First-principles data

r2SCAN run on wolframite-type MgO₄W (P2/c), Mg–W antisite pair, charge: 0 finished: antisite pair formation energy (nearby sites) = 4.34 eV
r2SCAN run on calcium niobium oxide (CaNb₂O₄) (Pbcm), Ca–Nb antisite pair, charge: 0 finished: antisite pair formation energy (nearby sites) = 6.72 eV
r2SCAN run on VPd6Cu (P4/mmm), Cu and Pd on each other's sites, charge: 0 finished: antisite pair formation energy (nearby sites) = 0.16 eV
r2SCAN run on Pd3Te2 (Cmcm), Pd and Te on each other's sites, charge: 0 finished: antisite pair formation energy (nearby sites) = 2.34 eV
r²SCAN+rVV10 run on ordered Hg₀.₇₅Cd₀.₂₅Te (P-43m), Cd–Hg antisite pair, charge: 0 finished: antisite pair formation energy (nearby sites) = -0.01 eV
r2SCAN run on lanthanum molybdenum selenide (LaMo₆Se₈) (R-3), La–Mo antisite pair, charge: 0 (remark: ends as another defect, in which an exchanged atom lies far from the site that it was given) finished: antisite pair formation energy (nearby sites) = 4.71 eV
r²SCAN+U run on ZnV3O8 (Iba2), V and Zn on each other's sites, charge: 0 finished: antisite pair formation energy (nearby sites) = 0.14 eV
r2SCAN run on Ruddlesden-Popper Ca₃O₇Ru₂, Ca–Ru antisite pair, charge: 0 finished: antisite pair formation energy (nearby sites) = 2.15 eV
r2SCAN run on La3Ge6N11 (P4bm), Ge and La on each other's sites, charge: 0 (remark: ends as another defect, in which an exchanged atom lies far from the site that it was given) finished: antisite pair formation energy (nearby sites) = 6.21 eV
r2SCAN run on CrB-type BTa, B–Ta antisite pair, charge: 0 (remark: ends as another defect, in which an exchanged atom lies far from the site that it was given) finished: antisite pair formation energy (nearby sites) = 10.56 eV
r2SCAN run on vanadium tungsten oxide (V₂WO₈) (Cm), V–W antisite pair, charge: 0 finished: antisite pair formation energy (nearby sites) = 0.11 eV
r2SCAN run on 8H-CSi (P6₃mc), C–Si antisite pair, charge: 0 finished: antisite pair formation energy (nearby sites) = 6.01 eV
r2SCAN run on antifluorite GeMg₂ (Fm-3m), Ge–Mg antisite pair, charge: 0 finished: antisite pair formation energy (nearby sites) = 4.65 eV
r2SCAN run on palladium indium selenide (Pd₅InSe) (P4/mmm), In–Pd antisite pair, charge: 0 finished: antisite pair formation energy (nearby sites) = 2.01 eV
r²SCAN+rVV10 run on bismuth indium sulfide (BiInS) (C2/m), Bi–In antisite pair, charge: 0 (remark: ends as another defect, in which an exchanged atom lies far from the site that it was given) finished: antisite pair formation energy (nearby sites) = 1.35 eV
r2SCAN run on spinel Lu₂MnS₄, Lu–Mn antisite pair, charge: 0 finished: antisite pair formation energy (nearby sites) = 1.05 eV